{"formula": "Li2CdSnBr6", "sg": "R3, rhombohedral", "case": "(10-10)-plane biaxial strain: -1.5%", "xc": "r²SCAN", "remark": "without LO-TO splitting", "ω_max(Γ) [1/cm]": 239}
{"formula": "GaSnSb", "sg": "P-3m1, trigonal", "xc": "r²SCAN", "remark": "without LO-TO splitting", "ω_max(Γ) [1/cm]": 244}
{"formula": "Zr6CoIn2", "sg": "P-62m, hexagonal", "xc": "HSE06", "remark": "without LO-TO splitting", "ω_max(Γ) [1/cm]": 208}
{"formula": "InSbS3", "sg": "Cmc21", "case": "+2.4% uniaxial strain along [010]", "xc": "HSE06+D3(BJ)", "remark": "without LO-TO splitting", "ω_max(Γ) [1/cm]": 335}
{"formula": "Al2TaC3", "sg": "P-3m1, trigonal", "case": "(10-10)-plane biaxial strain: -2%", "xc": "HSE06", "remark": "without LO-TO splitting", "ω_max(Γ) [1/cm]": 728}
{"formula": "Cs2CaI3Cl", "sg": "Immm, orthorhombic", "xc": "PBEsol", "remark": "without LO-TO splitting", "ω_max(Γ) [1/cm]": 263}
{"formula": "Pb2Zn3S2Se3", "sg": "R3m, rhombohedral", "xc": "PBEsol", "remark": "without LO-TO splitting", "ω_max(Γ) [1/cm]": 278}
{"formula": "Sc3C2", "sg": "R-3c, rhombohedral", "xc": "PET-OMAD-S (machine-learned potential)", "remark": "without LO-TO splitting", "ω_max(Γ) [1/cm]": 580}
{"formula": "orthorhombic antimony trisulfide", "case": "(001)-plane biaxial strain: +1.5%", "xc": "r2SCAN+D3(BJ)", "remark": "without LO-TO splitting", "ω_max(Γ) [1/cm]": 343}
{"formula": "ordered ZnS0.25Se0.25Te0.5", "sg": "Cm, monoclinic", "case": "+3% uniaxial strain parallel to [010]", "xc": "PBEsol", "remark": "without LO-TO splitting", "ω_max(Γ) [1/cm]": 297}
{"formula": "BaIrSnO6", "sg": "P312, trigonal", "case": "lattice parameters set to BaIrGeO6 values", "xc": "r²SCAN", "remark": "without LO-TO splitting", "ω_max(Γ) [1/cm]": 742}
{"formula": "LuMo5", "sg": "P4/mmm, tetragonal", "case": "+0.5% uniaxial strain parallel to [100]", "xc": "HSE06", "remark": "without LO-TO splitting", "ω_max(Γ) [1/cm]": 278}
{"formula": "omega-phase niobium", "xc": "LDA", "remark": "without LO-TO splitting", "ω_max(Γ) [1/cm]": 202}
{"formula": "Mg6GeO8", "sg": "Fm-3m, cubic", "xc": "rigid-ion Morse (force field)", "remark": "without LO-TO splitting", "ω_max(Γ) [1/cm]": 804}
{"formula": "LaAlBr6", "sg": "Fm-3m, cubic", "xc": "PBEsol+SOC", "remark": "without LO-TO splitting", "ω_max(Γ) [1/cm]": 266}
{"formula": "YCuW2O8", "sg": "P-1, triclinic", "xc": "r²SCAN", "remark": "without LO-TO splitting", "ω_max(Γ) [1/cm]": 912}